According to DD-PBE0, the zinc nitride ZnN6 (C2, no. 5) has a computed widest DOS gap near the Fermi level E_F of 6.533 eV and a computed E_LUMO − E_HOMO of 6.533 eV.
At the DFT (PBEsol) level, the (010) surface of barium calcium niobium oxide Ba2CaNbO6 (C2/m, no. 12) (5.9 Å film) shows a density of states within about 0.2 eV of the Fermi energy of 0.923 states/eV per atom.
According to DFT (PBEsol), ordered Rb0.6Li0.4I (Immm, no. 71) has an electron effective mass m* of 0.29 m0.
According to DFT (PBEsol), substitutional Pd on the Co site in intermetallic Nb3Mo3CoAl (R3, no. 146) (1 in 4) has a substitutional energy of -0.3 eV.
At the hybrid DFT (HSE06) level, the (110) surface of sodium lithium tungsten oxide Na3LiWO5 (P-1, no. 2) (8.7 Å film) shows a surface energy of 0.4 J m-2.
At the hybrid DFT (HSE06) level, CdZn4S2Te3(010) (Cm, no. 8) (4.2 Å film) shows a computed direct gap E_g,dir of 3.347 eV.
At the DFT (r2SCAN) level, substitutional S on the O site (site 4 of 4) in lanthanum bismuth oxide LaBiO4 (P2_1/c, no. 14) (1 in 16) shows a computed widest DOS gap near the Fermi level E_F of 2.033 eV and a computed E_LUMO − E_HOMO of 1.075 eV.
According to hybrid DFT (HSE06), substitutional Cl on the O site (next to 2 Bi and 1 In) in indium bismuth oxide InBiO4 (Cmmm, no. 65) (1 in 16) has a computed widest DOS gap near the Fermi level E_F of 0.983 eV and a computed E_LUMO − E_HOMO of 0.000 eV.
At the DFT (r2SCAN) level, Y2PdGa2 (C2/m) shows a closest atom–atom distance of 2.529 angstrom.
At the DFT (r2SCAN) level, substitutional Li on the Pt site in intermetallic Pt2CuAl (P4/mmm, no. 123) (1 in 16) shows a lattice parameter a of 3.957 angstrom, a lattice parameter c of 3.501 angstrom, an average distance from the dopant site to its 12 nearest neighbors of 2.683 angstrom and a relative change in volume per atom of -0.332 %.
At the r2SCAN+SOC level, intermetallic Ta5Ru(110) (P4/mmm, no. 123) (6.8 Å film) shows a computed electronic band gap of 0.0 eV.
At the DFT (r2SCAN) level, substitutional Si on the B site in rubidium tetracyanoborate (I4_1/a, no. 88) (1 in 4) shows a total magnetic moment per cell of 1 Bohr magnetons and a largest atomic spin magnetic moment of 0.128 Bohr magnetons.